Calculated properties

ScAl₂Ga₂N₅ in I4̄m2, -0.5% (001) biaxial strain by PBEsol → energy relative to the unstrained cell 0.453 meV/atom, mean in-plane stress, positive in tension -1.166 GPa
Ruddlesden-Popper strontium orthotitanate, biaxially strained by +1.5% in the (001) plane, cell otherwise fixed by rigid-ion Morse (force field) → energy relative to the unstrained cell 4.816 meV/atom, mean in-plane stress, positive in tension 3.545 GPa
Nb₆MnMg in Pm3̄, uniaxial strain ∥ [111]: -1.6% by r²SCAN+SOC → energy relative to the unstrained cell 0.999 meV/atom, uniaxial stress, positive in tension -1.138 GPa
rhombohedral KNbO3 in R3m, -4.5% biaxial strain in the (11-20) plane, other dimensions held by PBEsol → energy relative to the unstrained cell 66.03 meV/atom, mean in-plane stress, positive in tension -21.48 GPa
CePt₄In in F4̄3m, biaxially strained by +2% in the (001) plane, cell otherwise fixed by PET-OMat-S (machine-learned potential) → energy relative to the unstrained cell 14.68 meV/atom, mean in-plane stress, positive in tension 5.923 GPa
Ru₃RhCo₆ in P3m1, uniaxial strain ∥ [11̄00]: +3% by SevenNet-l3i5 (machine-learned potential) → energy relative to the unstrained cell 6.974 meV/atom, uniaxial stress, positive in tension 5.931 GPa
Sc₃Ga₂N₅ in I4̄m2, biaxially strained by -3.6% in the (001) plane, cell otherwise fixed by PET-MAD-S 1.6+D3(BJ) (machine-learned potential) → energy relative to the unstrained cell 39.00 meV/atom, mean in-plane stress, positive in tension -14.38 GPa
reidite (zirconium orthosilicate) in I4₁/a, -0.75% (110) biaxial strain by PBEsol → energy relative to the unstrained cell 1.600 meV/atom, mean in-plane stress, positive in tension -3.144 GPa
MnPt₃ in P4/mmm, +2.4% (001) biaxial strain by PBEsol (remark: doubtful) → energy relative to the unstrained cell 15.66 meV/atom
PdPt₂Sb₂ in R3̄m, uniaxial strain ∥ [112̄0]: +1% by SevenNet-0 (machine-learned potential) → energy relative to the unstrained cell 0.034 meV/atom, uniaxial stress, positive in tension 0.070 GPa
CoNi4 in R-3m, +2.4% uniaxial strain along [0001] by EAM (force field) → energy relative to the unstrained cell 6.212 meV/atom, uniaxial stress, positive in tension 7.492 GPa
Ag in Fm-3m, +1.5% biaxial strain in the (111) plane by r2SCAN (remark: doubtful: the k-mesh, or the interpolation on it, may be too coarse) → energy relative to the unstrained cell 3.564 meV/atom, mean in-plane stress, positive in tension 2.347 GPa